Computed values

When perovskite (SrTiO3)_4 containing 1 substitutional Ba at Sr positions ((110) film clamped to the lattice of SrRuO3, space group Pm) is calculated with r2SCAN+rVV10 (remark: not checked against measurements; functionals give different space groups; for one orientation of the dopants), the strain-induced energy change ΔE from the zero-stress state is 1.2 meV per formula unit, the average in-plane stress (tensile positive) is -1.1 GPa and the imposed biaxial strain (positive values are tensile) is -0.37 %.
When rutile TiO2 with 2 Al for Ti and 1 O vacancy in 8 formula units (lowest arrangement found, (101) film strained 50% of the way to the lattice of RuO2, space group P1) is calculated with r2SCAN+rVV10 (remark: not checked against measurements), the strain-induced energy change ΔE from the zero-stress state is 0.7 meV per formula unit, the average in-plane stress (tensile positive) is -0.7 GPa, the basal-parameter misfit strain imposed on the film plane (+ tensile, − compressive) is -0.75 % and the imposed in-plane lattice strain via the c-axis length (+ = tensile) is 2.58 %.
When TiO2 in the rutile structure with Al on 1 of the Ti sites and H on 1 of the interstitial sites in 8 formula units (lowest-energy arrangement considered, (110) film with in-plane lattice parameters fixed to those of RuO2, SG P1) is calculated with DFT (LDA) (remark: not checked against measurements), the strain-induced energy change ΔE from the zero-stress state is 95.6 meV per formula unit, the average in-plane stress (tensile positive) is 5.8 GPa, the basal-parameter misfit strain imposed on the film plane (+ tensile, − compressive) is -2.40 % and the imposed in-plane lattice strain via the c-axis length (+ = tensile) is 5.62 %.
When perovskite SrTiO3 with 3 Ba for Sr in 4 formula units (lowest arrangement found, (001) film at -3% biaxial strain, space group P4mm) is calculated with DFT (PBEsol) (remark: not checked against measurements; for one orientation of the dopants), the strain-induced energy change ΔE from the zero-stress state is 75.2 meV per formula unit and the average in-plane stress (tensile positive) is -7.4 GPa.
We ran DFT (LDA) on RP Sr5Ti4O13 ((001) film at +3% biaxial strain, space group Cmc21) (remark: not checked against measurements) and found that its strain-induced energy change ΔE from the zero-stress state is 359.2 meV per formula unit and its average in-plane stress (tensile positive) is 6.3 GPa.
When perovskite-type BaZrO3 ((001) film, -2% epitaxial strain, I4/mcm structure) is calculated with r2SCAN+rVV10 (remark: not checked against measurements), the strain-induced energy change ΔE from the zero-stress state is 57.3 meV per formula unit and the average in-plane stress (tensile positive) is -6.4 GPa.
When Hf-doped rutile TiO2 (1 Hf replacing Ti in 8 formula units) ((001) film, 0% epitaxial strain, C2/m structure) is calculated with r2SCAN+rVV10 (remark: not checked against measurements), the strain-induced energy change ΔE from the zero-stress state is 0.0 meV per formula unit and the average in-plane stress (tensile positive) is 0.0 GPa.
We ran DFT (LDA) on the rutile phase of TiO2 ((110) film strained 25% of the way to the lattice of MoO2, space group Imma) (remark: not checked against measurements) and found that its strain-induced energy change ΔE from the zero-stress state is 11.8 meV per formula unit, its average in-plane stress (tensile positive) is -0.2 GPa, its basal-parameter misfit strain imposed on the film plane (+ tensile, − compressive) is 1.44 % and its imposed in-plane lattice strain via the c-axis length (+ = tensile) is -1.38 %.